{"formula": "La3Y5S8", "sg": "R-3m", "xc": "DFT (r2SCAN)", "electric field gradient (EFG) Vzz at lanthanum nuclei [×10²¹ V/m²]": -2.28, "EFG asymmetry parameter η at the La site": 0.57, "absolute value of the nuclear quadrupole coupling constant of lanthanum [MHz]": 11.3, "max. NQR freq. (La) [MHz]": 2.35}
{"formula": "Zr4NiN2", "sg": "Cmcm, #63", "xc": "DFT (r2SCAN)", "average QTAIM charge of Zr [e]": 1.49, "average QTAIM charge of Ni [e]": -2.05, "average QTAIM charge of N [e]": -1.96}
{"formula": "copper(II) tetrafluoroborate", "sg": "C2/m, #12", "xc": "r²SCAN+rVV10", "slope of Eg versus pressure [meV/GPa]": 0.9, "calculated derivative of the band gap with respect to ln V [eV]": -0.01, "calculated logarithmic volume derivative of the minimum direct bandgap [eV]": 0.04, "log-log slope of magnetic moment versus volume": 0.01, "bulk modulus (K) [GPa]": 14.1}
{"formula": "TbMgNi", "sg": "Cmcm, #63", "xc": "DFT (r2SCAN)", "bulk modulus K [GPa]": 60}
{"formula": "Ta4GaSi", "sg": "P4/mcc, #124", "xc": "DFT (r2SCAN)", "reflectance at 450 nm [%]": 50, "reflectance at 550 nm [%]": 53, "reflectance at 633 nm [%]": 53, "reflectance at 650 nm [%]": 54}
{"formula": "Sr4AuSb2", "sg": "R-3m, #166", "xc": "r²SCAN+rVV10", "unscreened Drude plasma energy [eV]": 2.32, "lowest unscreened intraband plasma energy over electric-field directions [eV]": 2.24, "lowest bulk plasmon energy [eV]": 8.76, "opaque-surface solar absorptance α_sol [%]": 66, "luminous transmittance T_lum for a 10 nm thin film [%]": 49, "width of the photon-energy range with hyperbolic dispersion [eV]": 0.00}
{"formula": "NiRh4In5", "sg": "P4/mmm, #123", "xc": "DFT (r2SCAN)", "minimum Ni–In interatomic distance [Å]": 2.71, "minimum Rh–In interatomic distance [Å]": 2.77}
{"formula": "BaTa3Se6", "sg": "P63/mcm, #193", "xc": "r²SCAN+rVV10", "minimum Ta–Se interatomic distance [Å]": 2.59, "minimum Ba–Se interatomic distance [Å]": 3.20}
{"formula": "C4H12CoO9", "sg": "Cc", "xc": "r²SCAN+U+rVV10", "average Bader volume of Co [Å^3]": 9.3, "average Bader volume of H [Å^3]": 2.2, "average Bader volume of C [Å^3]": 8.2, "average Bader volume of O [Å^3]": 16.0}
{"formula": "YPtZn", "sg": "Cmcm, #63", "xc": "DFT (r2SCAN)", "4d orbital population per Y atom (occupied states)": 2.2, "centroid of the occupied Y 4d PDOS (EF = 0) [eV]": -2.63, "5d orbital population per Pt atom (occupied states)": 9.1, "centroid of the occupied Pt 5d PDOS (EF = 0) [eV]": -3.57, "3d orbital population per Zn atom (occupied states)": 10, "centroid of the occupied Zn 3d PDOS (EF = 0) [eV]": -7.47}
{"formula": "Ba6NiPd", "sg": "P-31c, #163", "xc": "DFT (r2SCAN)", "mean atomic volume [Å3/atom]": 49.4}
{"formula": "Cs7Co4F15", "sg": "P21/c", "xc": "r²SCAN+U", "energy above hull (E_hull) [meV per atom]": 0.0, "density [g/cm^3]": 4.80}
{"formula": "WCr3", "sg": "P4/mmm, #123", "xc": "DFT (r2SCAN)", "orbital-resolved DOS at EF for W 5d (eV⁻¹ per W atom)": 0.17, "orbital-resolved DOS at EF for Cr 3d (eV⁻¹ per Cr atom)": 0.15}
{"formula": "zinc indium telluride", "sg": "P-42m, #111", "xc": "r²SCAN+rVV10 shifted to the HSE06 gap", "static refractive index n(0)": 2.94, "optical permittivity ε_opt": 8.64, "RI at 589 nm": 3.46, "optical anisotropy Δn in the long-wavelength limit": 0.064, "Δn at 589 nm": 0.196, "photon energy hν at the 1 per micron onset of direct absorption [eV]": 1.59}
{"formula": "Pb8Zn(BO3)6", "sg": "R-3", "xc": "DFT (r2SCAN)", "electron DOS mass mde [m0]": 5.6, "Nc at 300 K [cm^-3]": 3.3e+20, "splitting between the lowest and second-lowest conduction bands [eV]": 0.31, "hole effective mass mp* [m0]": 3.7, "valence band DOS mass [m0]": 3.9, "effective valence band density of states (300 K) [cm^-3]": 2e+20}
{"formula": "InAtBr2", "sg": "C2/m, #12", "xc": "r²SCAN+rVV10", "minimum In–Br interatomic distance [Å]": 2.72, "minimum In–At interatomic distance [Å]": 2.97}